First-principles data

Compound & System & Method & Remark & Arrhenius activation energy of molecular desorption at 250 °C [eV] & 150 °C rate constant for desorption as the intact molecule, as log10(k/s⁻¹) & 250 °C rate constant for desorption as the intact molecule, as log10(k/s⁻¹) & 350 °C rate constant for desorption as the intact molecule, as log10(k/s⁻¹) \\
\hline
pristine Ru(0001) & bis(ethylcyclopentadienyl)ruthenium adsorbed on a full inhibitor layer of chlorotrimethylsilane (bound by SiMe3Cl → SiC3H8Cl* + ½ H2; 1.9 per nm²), 1.57 nm² cell & transition-state theory on optB88-vdW//r2SCAN+rVV10 & not checked against measurements; with estimated vibrations & 1.39 & 2.0 & 5.1 & 7.3 \\